DFT results

We ran HSE06 ΔSCF on r2SCAN geometries on an O atom (neighbours Ga at 1.82 Å (which has 4 O), Zn at 1.86 Å (3 O), Zn at 1.88 Å (3 O); 3.32 Å from the defect) at an O vacancy (charge 0; the missing O was bonded to 1 In, 1 Ga and 1 Zn; nearest metals In at 1.7 Å, Ga at 1.7 Å, Zn at 2.4 Å, Ga at 3.0 Å and Zn at 3.7 Å) in amorphous InGaZnO4 of low density (4.75 g/cm³) (remark: not checked against measurements; a learned potential made the glass) and found that its E<sub>B</sub>(O 1s) − ⟨E<sub>B</sub>(O 1s, defect-free film)⟩ is 0.27 eV.